Calculated properties

* amorphous InGaZnO4 cooled from the melt at 3 K/ps, H atom (neighbours Zn at 1.82 Å (which has 4 O), In at 2.01 Å (5 O), In at 2.37 Å (5 O); nearest O at 2.34 and 2.50 Å) at interstitial H (charge -1; as H on metal; nearest metals Zn at 1.8 Å, In at 2.0 Å, In at 2.4 Å, Ga at 2.7 Å and Ga at 2.7 Å): HSE06 on r²SCAN geometries (remark: such values missed their lab check, which had only other elements; a learned potential made the glass; usually not the lowest form at this charge) quadrupole coupling C_Q of ²H 0.038 MHz, field-gradient asymmetry η 0.23